monoclinic InK<sub>4</sub>Br<sub>2</sub>Cl<sub>3</sub> (space group C2/m) / DFT-LDA (remark: doubtful: it includes the strain energy of another functional's geometry) / energy relative to the composition-weighted average of K<sub>4</sub>InBr<sub>5</sub> and K<sub>4</sub>InCl<sub>5</sub> in their I4/m forms: 6.527 meV atom⁻¹